Ir substituted at the W position in non-crystalline WN (sample mean, one value per site) was studied in PBEsol on r²SCAN geometries (remark: not checked against measurements; a learned potential made the glass), where its ΔE_sub, reference: bulk Ir, bulk W equals 1.78 eV.
Within rev-vdW-DF2, one arsenic atom incorporated on the aluminum sublattice of Al3Sc at 4.9 Å below the Al/Sc-terminated (111) face (remark: this method missed its lab check on pure metals) is found to have an E_form(As_Al) with respect to AsH3(g) − 3/2 H2(g) and solid Al of -0.89 eV.
Within RPBE on rescaled rev-vdW-DF2 geometries, Si substituting for one Rh atom at a depth of 1.2 Å in Rh(110) (remark: the same calculation in rev-vdW-DF2 missed its lab check on pure metals) is found to have a substitutional energy of Si at the Rh site (μ_Si and μ_Rh from the pure solids) of -1.72 eV and an energy change on moving the impurity to this site from an equivalent site 5.2 Å below the surface of -0.38 eV.
Within rev-vdW-DF2, one oxygen atom incorporated on the cobalt sublattice of CoSi at 3.0 Å below the Co/Si-terminated (100) face (O does not stay on-site when relaxed) (remark: this method missed its lab check on pure metals; the clean slab may be magnetic; run without spin, though it may be magnetic) is found to have a substitutional formation energy (O from H2O(g) − H2(g), Co to ferromagnetic solid Co) of 2.51 eV.
Within r²SCAN+rVV10 on rescaled rev-vdW-DF2 geometries, Sn in place of one Nb atom 3.3 Å below the Si-terminated NbSi2(10-12) surface (remark: the same calculation in rev-vdW-DF2 missed its lab check on pure metals; metastable, as a structure with a displaced host atom lies lower) is found to have a substitution energy referenced to solid α-Sn and solid Nb of 4.47 eV and an energy change on moving the impurity to this site from an equivalent site 4.1 Å below the surface of -0.44 eV.
Within RPBE on r²SCAN geometries, Mg substituted at the Ta position in non-crystalline Ta50Si20N30 (sample mean, one value per site) (remark: not checked against measurements; a learned potential made the glass) is found to have a ΔE_sub, reference: bulk Mg, bulk Ta of 0.72 eV.
Within RPBE on rescaled rev-vdW-DF2 geometries, Sb in place of one Mo atom 0.7 Å below the stepped Mo(321) surface (remark: the same calculation in rev-vdW-DF2 missed its lab check on pure metals) is found to have an E_form(Sb_Mo) with respect to SbH3(g) − 3/2 H2(g) and solid Mo of -2.50 eV and an energy change on moving the impurity to this site from an equivalent site 4.0 Å below the surface of -2.42 eV.
Within BEEF-vdW on rescaled rev-vdW-DF2 geometries, Ru substituting for one Co atom in the top layer of Co/Si-terminated CoSi2(110) (remark: the same calculation in rev-vdW-DF2 missed its lab check on pure metals) is found to have an incorporation energy of Ru in place of Co with respect to crystalline Ru and ferromagnetic crystalline Co of -0.12 eV and an energy change on moving the impurity to this site from an equivalent site 3.8 Å below the surface of -0.89 eV.
Within RPBE on rescaled rev-vdW-DF2 geometries, aluminum incorporated at one Sc lattice site 2.6 Å beneath the ScSi(010) surface (Sc-terminated) (axes c < a < b) (remark: the same calculation in rev-vdW-DF2 missed its lab check on pure metals) is found to have a substitutional energy of Al at the Sc site (μ_Al and μ_Sc from the pure solids) of 2.39 eV.
Within r²SCAN+rVV10 on rescaled rev-vdW-DF2 geometries, Mg substituting for one Ir atom at a depth of 4.4 Å in Ir(111) (remark: the same calculation in rev-vdW-DF2 missed its lab check on pure metals) is found to have a substitutional energy of Mg at the Ir site (μ_Mg and μ_Ir from the pure solids) of -0.59 eV.
In in place of one Mo atom 0.6 Å below the Si-terminated Mo3Si(110) surface was studied in BEEF-vdW on rescaled rev-vdW-DF2 geometries (remark: the same calculation in rev-vdW-DF2 missed its lab check on pure metals), where its E_form(In_Mo) with respect to InH3(g) − 3/2 H2(g) and solid Mo equals -1.16 eV and its energy change on moving the impurity to this site from an equivalent site 4.1 Å below the surface equals -2.10 eV.
S_Ti in γ-TiAl(110) (Al termination, site depth 4.2 Å) (indices given with respect to the four-atom unit cell) was studied in r²SCAN+rVV10 on rescaled rev-vdW-DF2 geometries (remark: the same calculation in rev-vdW-DF2 missed its lab check on pure metals; the slab may have a lower magnetic state), where its reaction energy for substituting S for Ti, consuming H2S(g) and releasing H2(g) and Ti(s) equals 0.35 eV.